| Compound | Symmetry | Theory | Mean Au–neighbor distance (2 nearest neighbors) [Å] | Mean Cd–neighbor distance (2 nearest neighbors) [Å] |
|---|---|---|---|---|
| CdAuP3 | C2/m | GGA-PBEsol | 2.347 | 2.641 |